WVGe2Si2 in Cm was studied in SevenNet-0 (machine-learned potential), where its bulk modulus equals 178 GPa.
rhombohedral CdZnSn<sub>2</sub>O<sub>6</sub> in R3 was studied in MACE-MPA-0 (machine-learned potential), where its frequency of the lowest Γ-point optical mode (negative values denote imaginary frequencies) equals 101.1 cm^-1.
trigonal Mg<sub>3</sub>Cd<sub>3</sub>Se<sub>2</sub>Te<sub>4</sub> in P3m1 (biaxial ε<sub>∥</sub> = -1%, (0001) plane) was studied in DFT (LDA), where its E(ε) − E(0) equals 1.506 meV/atom and its avg. in-plane stress (+ = tension) equals -0.784 GPa.
LaYV2O8 in I-4 was studied in DFT-r2SCAN, where its a-axis length equals 5.115 Å, its cell parameter along the c axis equals 11.58 Å, its crystal density equals 5.018 g/cc, its average nearest-neighbor distance equals 1.839 Å, its min. O–1NN distance equals 1.720 Å and its d<sub>max</sub> from O to its first coordination shell equals 1.720 Å.